wurtzite GaN (P63mc), Ca on Ga's site next to P on N's site, charge 0, spin 1/2, about C3v symmetry, nucleus: Ga with 3 N at 1.91 to 1.95 Å and 1 P at 2.23 Å, 2.23 Å from the atom with the most spin, mean of 3 alike / PBEsol on HSE06 geometries (remark: the isotropic part lacks core polarization) / gallium-69 contact hyperfine constant: -38.3 MHz / dipolar hyperfine coupling T(⁶⁹Ga) (A∥ = A_iso + 2T): 1.84 MHz